Computed values

Calculations on tetragonal Pb2CaAsBr2Cl (space group #123) with LDA yield a DOS within ~0.2 eV of EF of 0.159 states/eV per atom, a Hill-averaged shear modulus GH of 18.24 GPa, a VRH Young's modulus of 47.98 GPa, a C11 of 99.57 GPa, a C12 of 19.93 GPa and a C13 of 12.91 GPa.

With r2SCAN, we obtain for alpha-VIr (+2.4% uniaxial deformation along [010]) a DOS within ~0.2 eV of EF of 0.527 states/eV per atom, a mean carrier speed at the Fermi energy of 3.048 10⁵ m/s, a strain-induced change in total energy of 7.049 meV/atom and a uniaxial stress σ (positive in tension) of 6.840 GPa.

Calculations on orthorhombic ZrTaB4 (zirconium tantalum boride) (space group #71) with MS-B86bl yield a DOS within ~0.2 eV of EF of 0.234 states/eV per atom.

Calculations on hexagonal Ga2Sb (gallium antimonide) (space group #194) (+2.4% strain along [0001], no Poisson relaxation) with PBEsol yield a DOS within ~0.2 eV of EF of 0.400 states/eV per atom and a uniaxial stress σ (positive in tension) of 1.913 GPa.

With HSE06, we obtain for CaZnGeH (space group P4/nmm) (on the lattice of CaNiGeH) a DOS within ~0.2 eV of EF of 0.227 states/eV per atom.

Calculations on rhombohedral Al2N (aluminum nitride) (space group #166) with SCAN+rVV10 yield a DOS within ~0.2 eV of EF of 0.171 states/eV per atom.

With TM, we obtain for trigonal Y3Sb2Te (space group #164) a DOS within ~0.2 eV of EF of 0.294 states/eV per atom.

Calculations on tetragonal MnFeAl2 intermetallic (space group #123) (biaxially strained by +2% in the (100) plane) with LDA (VWN) yield a DOS within ~0.2 eV of EF of 0.908 states/eV per atom, a mean carrier speed at the Fermi energy of 2.513 10⁵ m/s, a spin polarization near EF of -43.67 % and a highest spin moment of any atom of 2.159 Bohr magnetons.

Calculations on trigonal palladium ditelluride (space group #164) (-2.25% uniaxial deformation along [0001]) with TM yield a DOS within ~0.2 eV of EF of 0.487 states/eV per atom, a mean carrier speed at the Fermi energy of 6.527 10⁵ m/s, a strain-induced change in total energy of 1.836 meV/atom and a uniaxial stress σ (positive in tension) of -1.022 GPa.

Calculations on Zr4CN3 (space group Pmmm) with TM yield a DOS within ~0.2 eV of EF of 0.319 states/eV per atom.

With HISS, we obtain for Au2AgZn (space group P4/mmm) (at 16 GPa) a DOS within ~0.2 eV of EF of 0.228 states/eV per atom and a mean carrier speed at the Fermi energy of 12.02 10⁵ m/s.

With HISS, we obtain for PtCuZn (space group I4mm) a DOS within ~0.2 eV of EF of 0.182 states/eV per atom and a mean carrier speed at the Fermi energy of 12.10 10⁵ m/s.

Calculations on trigonal CaScPt2Ga2 intermetallic (space group #164) (with the lattice vectors of SrScPt2Ga2) with HSE06 yield a DOS within ~0.2 eV of EF of 0.541 states/eV per atom.

Calculations on trigonal IrPt2Al2 intermetallic (space group #164) with LDA yield a DOS within ~0.2 eV of EF of 0.244 states/eV per atom.

Calculations on hexagonal IrGa2 intermetallic (space group #189) with SG4 yield a DOS within ~0.2 eV of EF of 0.299 states/eV per atom.

Calculations on tetragonal YFe2Ga2C (yttrium iron gallium carbide) (space group #123) (biaxially strained by -1.5% in the (001) plane) with WC yield a DOS within ~0.2 eV of EF of 0.573 states/eV per atom.

Calculations on tetragonal Ca2IrAgC (calcium iridium silver carbide) (space group #123) with HSEsol yield a DOS within ~0.2 eV of EF of 0.332 states/eV per atom.

With LAK, we obtain for TaB2 (space group I41/amd) a DOS within ~0.2 eV of EF of 0.293 states/eV per atom.

With TM, we obtain for orthorhombic HfTaW4 intermetallic (space group #65) a DOS within ~0.2 eV of EF of 0.646 states/eV per atom.

Calculations on AlB2-type ZrB2 (space group P6/mmm) with LAK yield a DOS within ~0.2 eV of EF of 0.099 states/eV per atom.

Calculations on trigonal Pd3AgCu2 intermetallic (space group #164) with PBEsol yield a DOS within ~0.2 eV of EF of 0.484 states/eV per atom, a Hill-averaged shear modulus GH of 63.77 GPa, a VRH Young's modulus of 170.7 GPa, a C11 of 280.8 GPa, a C12 of 125.0 GPa and a C13 of 119.6 GPa.

With LDA, we obtain for monoclinic Sr2CuIn3 intermetallic (space group #8) (with the lattice vectors of Sr2AuIn3) a DOS within ~0.2 eV of EF of 0.558 states/eV per atom.

With r2SCAN+D3(BJ), we obtain for trigonal TaMoS3Te (space group #156) a DOS within ~0.2 eV of EF of 0.436 states/eV per atom.

With HSEsol+SOC, we obtain for tetragonal ZrPtPd2 intermetallic (space group #123) a DOS within ~0.2 eV of EF of 0.171 states/eV per atom and a mean carrier speed at the Fermi energy of 4.063 10⁵ m/s.

Calculations on orthorhombic Cu5Ga intermetallic (space group #65) with r2SCAN+D3(BJ)-ATM yield a DOS within ~0.2 eV of EF of 0.307 states/eV per atom.

Calculations on tetragonal ScPtPd2 intermetallic (space group #123) (pressurized to 15 GPa) with HSE06 yield a DOS within ~0.2 eV of EF of 0.432 states/eV per atom and a mean carrier speed at the Fermi energy of 5.517 10⁵ m/s.

Calculations on tetragonal Ti2W2C3 (titanium tungsten carbide) (space group #139) with vdW-DF-cx yield a DOS within ~0.2 eV of EF of 0.510 states/eV per atom.

Calculations on Y2HfAs3 (space group P-3m1) with HSE06 yield a DOS within ~0.2 eV of EF of 0.234 states/eV per atom, a Hill-averaged shear modulus GH of 66.18 GPa, a VRH Young's modulus of 161.9 GPa, a C11 of 180.6 GPa, a C12 of 47.37 GPa and a C13 of 64.25 GPa.

Calculations on rhombohedral Mg3Zr2 intermetallic (space group #166) (biaxially strained by +1% in the (0001) plane) with OFR2 yield a DOS within ~0.2 eV of EF of 0.700 states/eV per atom, a strain-induced change in total energy of 1.452 meV/atom and an avg. in-plane stress (+ = tension) of 1.222 GPa.

With PBEsol, we obtain for cubic MgNiSb (magnesium nickel antimonide) (space group #216) (with the lattice vectors of InNiSb) a DOS within ~0.2 eV of EF of 0.532 states/eV per atom, a mean carrier speed at the Fermi energy of 6.275 10⁵ m/s, a highest spin moment of any atom of 0.000 Bohr magnetons, a Drude plasma energy ħω_p averaged over directions of 5.509 eV and a bulk resistivity × MFP, directional mean of 10.95 10⁻¹⁶ Ω m².

With LAK, we obtain for B2 CoFe (space group Pm-3m) (-3% biaxial strain in the (111) plane) a DOS within ~0.2 eV of EF of 0.318 states/eV per atom, a mean carrier speed at the Fermi energy of 6.769 10⁵ m/s, a spin polarization near EF of -25.42 % and a highest spin moment of any atom of 3.044 Bohr magnetons. Measurements on unstrained CoFe (ordered CsCl type, Pm-3m) find an ordered moment of 3.05 μB (for Fe, approximate).

Calculations on trigonal Ta4WC2N3 (space group #156) with HSE06 yield a DOS within ~0.2 eV of EF of 0.200 states/eV per atom.